compound  space group  method  density of states within about 0.2 eV of the Fermi level [states/eV per atom]  mean Fermi velocity [10⁵ m/s]
tetragonal HfPd2  I4/mmm  r²SCAN+rVV10+SOC  0.569  4.333